compound	space group	system	experimental value	functional	result
HfTi3Si4	Pm	(001) plane strained biaxially by -1.5%	-	PET-MAD-S 1.6 (machine-learned potential)	strain-induced change in total energy 6.207 meV atom⁻¹; avg. in-plane stress (+ = tension) -4.403 GPa
rocksalt calcium monoselenide	-	-	band gap = 3.85 eV (NaCl type, single crystal, 2 K, indirect, X conduction band to Γ valence band)	HSE06@PBE	computed bandgap energy 3.17 eV